Computed values

SrAg6F8 (R-3, No. 148); r2SCAN; lattice constant a: 9.523 Å; lattice constant c: 8.954 Å; density: 6.283 g/cm³; mean distance to the nearest neighbour: 2.268 Å
RbNa2H3 (Immm, No. 71), +0.75% strain applied along the [001] axis; PBEsol (remark: without LO-TO splitting); highest zone-center phonon: 873 cm-1
CuIn2 (Fm-3m, No. 225); r2SCAN (remark: without LO-TO splitting); highest zone-center phonon: 154 cm-1
CdZn5S4Te2 (P3m1, No. 156); PET-MAD-S 1.6 (machine-learned potential); lowest optical phonon at the zone centre (negative if imaginary): 22.14 cm⁻¹; mean lattice thermal conductivity at 300 K: 3.853 W/(m K); lattice thermal conductivity across the c axis at 300 K: 4.682 W/(m K); lattice thermal conductivity along the c axis at 300 K: 2.196 W/(m K); mean lattice thermal conductivity at 300 K with a single isotope of each element: 3.943 W/(m K)
SrCa3S4 (R-3m, No. 166); r2SCAN; static dielectric constant: 10.8
TiRu2RhAl2 (P2/m, No. 10); r2SCAN+D3(BJ)-ATM; calculated band gap: 0.00 eV
Ca2Pt3Au3Al4 (Cmmm); MS-PBEl (remark: doubtful: the cell and its end members may not have kept one structure); energy of mixing from CaPt3Al2 and CaAu3Al2 in the P6/mmm structure: 23.28 meV/atom
Mn5Cu (Cmmm, No. 65); r2SCAN (remark: doubtful: the cell isn't fully relaxed); magnetic moment: 3.10 μB/atom